Computed values

Task: estimate the r2SCAN meta-GGA result for BaB$_{2}$GeO$_{6}$ (R-3, no. 148) (+1.5% uniaxial strain parallel to [0001]).
Answer: average strain perpendicular to the loading direction -0.351 %

Q: What does r2SCAN meta-GGA give for LaCuSi (P63/mmc) (-3% uniaxial strain along [11-20])?
A: The average strain perpendicular to the loading direction is 0.961 %.

Task: estimate the r2SCAN+rVV10 result for 2H-MoTe2 (P63/mmc) (+0.5% uniaxial strain along [11-20]).
Answer: average strain perpendicular to the loading direction -0.119 %

Task: estimate the r2SCAN meta-GGA result for Sr2MnO2Cl2 (I4/mmm) (+0.8% uniaxial strain along [001]).
Answer: average strain perpendicular to the loading direction -0.114 %

Task: estimate the r2SCAN+D3(BJ) result for ordered HfS$_{0.5}$SeTe$_{0.5}$ (P3m1, no. 156) (-0.75% uniaxial strain parallel to [11-20]).
Answer: average strain perpendicular to the loading direction 0.145 %

Task: estimate the r2SCAN meta-GGA result for NbAu$_{4}$ (I4/m, no. 87) (-1.6% uniaxial strain parallel to [001]).
Answer: average strain perpendicular to the loading direction 0.699 %

Task: estimate the r2SCAN meta-GGA result for SrPtGe$_{3}$ (I4mm, no. 107) (+3.6% uniaxial strain parallel to [001]).
Answer: average strain perpendicular to the loading direction -1.232 %

Task: estimate the r2SCAN meta-GGA result for mercury(II) molybdate (C2/c, no. 15) (+2.4% uniaxial strain parallel to [100]).
Answer: average strain perpendicular to the loading direction -1.433 %

Q: What does r2SCAN meta-GGA give for Mo2Ru4AgAl (R-3m) (-1.2% uniaxial strain along [0001])?
A: The average strain perpendicular to the loading direction is 0.352 %.

Q: What does HSE06 hybrid DFT give for beta-Cu2HgI4 (I-42m) (+3% uniaxial strain along [001])?
A: The average strain perpendicular to the loading direction is -0.912 %.

Q: What does HSE06 hybrid DFT give for Ca$_{3}$SeC$_{3}$ (P-6m2, no. 187) (-0.75% uniaxial strain parallel to [0001])?
A: The average strain perpendicular to the loading direction is 0.084 %.

Task: estimate the r2SCAN meta-GGA result for AGSe (P-4m2, no. 115) (+2.4% uniaxial strain parallel to [110]).
Answer: average strain perpendicular to the loading direction -0.977 %

Task: estimate the r2SCAN meta-GGA result for CoNiGeSi3 (R3m) (+0.8% uniaxial strain along [0001]).
Answer: average strain perpendicular to the loading direction -0.185 %

Task: estimate the r2SCAN meta-GGA result for NaAlAsH (P6$_{3}$mc, no. 186) (+1% uniaxial strain parallel to [11-20]).
Answer: average strain perpendicular to the loading direction -0.265 %

Task: estimate the r2SCAN meta-GGA result for Pt$_{2}$CoAl$_{3}$ (P4/mmm, no. 123) (+1.5% uniaxial strain parallel to [110]).
Answer: average strain perpendicular to the loading direction -0.509 %

Task: estimate the r2SCAN meta-GGA result for AuCu$_{2}$SbS$_{4}$ (I-42m, no. 121) (-2% uniaxial strain parallel to [001]).
Answer: average strain perpendicular to the loading direction 0.825 %

Q: What does r2SCAN meta-GGA give for MgZn$_{2}$SeTe$_{2}$ (P3m1, no. 156) (+3.6% uniaxial strain parallel to [0001])?
A: The average strain perpendicular to the loading direction is -0.871 %.

Task: estimate the r2SCAN meta-GGA result for Ca$_{2}$YS$_{3}$ (P-3m1, no. 164) (-1.5% uniaxial strain parallel to [0001]).
Answer: average strain perpendicular to the loading direction 0.415 %

Q: What does r2SCAN meta-GGA give for Ta4N3 (I4/mmm) (+2.4% uniaxial strain along [001])?
A: The average strain perpendicular to the loading direction is -0.481 %.

Task: estimate the r2SCAN meta-GGA result for W$_{2}$NiAl$_{3}$ (R-3m, no. 166) (-1.5% uniaxial strain parallel to [0001]).
Answer: average strain perpendicular to the loading direction 0.355 %

Task: estimate the r2SCAN meta-GGA result for CaGeN (P4/nmm) (+1% uniaxial strain along [001]).
Answer: average strain perpendicular to the loading direction -0.188 %

Task: estimate the r2SCAN meta-GGA result for TiSiC$_{2}$ (P-4m2, no. 115) (+1% uniaxial strain parallel to [001]).
Answer: average strain perpendicular to the loading direction -0.313 %

Q: What does r2SCAN meta-GGA give for hexagonal delafossite ScCuO$_{2}$ (-2% uniaxial strain parallel to [1-100])?
A: The average strain perpendicular to the loading direction is 0.450 %.

Task: estimate the r2SCAN meta-GGA result for Hf$_{2}$V$_{3}$Co (R-3m, no. 166) (+2% uniaxial strain parallel to [11-20]).
Answer: average strain perpendicular to the loading direction -0.630 %

Q: What does rVV10 give for GST124 (R3m, no. 160) (+1% uniaxial strain parallel to [11-20])?
A: The average strain perpendicular to the loading direction is -0.283 %.

Q: What does r2SCAN meta-GGA give for Sc$_{2}$InN$_{3}$ (P-3m1, no. 164) (-0.5% uniaxial strain parallel to [0001])?
A: The average strain perpendicular to the loading direction is 0.094 %.

Task: estimate the HSE06 hybrid DFT result for Ga4Al3PAs6 (R3m) (+1.5% uniaxial strain along [0001]).
Answer: average strain perpendicular to the loading direction -0.267 %

Task: estimate the r2SCAN meta-GGA result for GaAl$_{2}$As$_{3}$ (I-4m2, no. 119) (-2% uniaxial strain parallel to [001]).
Answer: average strain perpendicular to the loading direction 0.648 %

Q: What does r2SCAN meta-GGA give for MnIr$_{2}$ (Cmmm, no. 65) (+2.4% uniaxial strain parallel to [010])?
A: The average strain perpendicular to the loading direction is -0.676 %.

Task: estimate the r2SCAN+D3(BJ) result for 3R-TaS2 (R3m) (-1% uniaxial strain along [0001]).
Answer: average strain perpendicular to the loading direction 0.021 %

Task: estimate the r2SCAN meta-GGA result for In$_{4}$Ga$_{3}$P$_{3}$As$_{4}$ (R3m, no. 160) (+3% uniaxial strain parallel to [0001]).
Answer: average strain perpendicular to the loading direction -0.601 %

Task: estimate the r2SCAN meta-GGA result for ordered SrMgSi$_{0.5}$Ge$_{0.5}$ (P4mm, no. 99) (-2.25% uniaxial strain parallel to [110]).
Answer: average strain perpendicular to the loading direction 0.510 %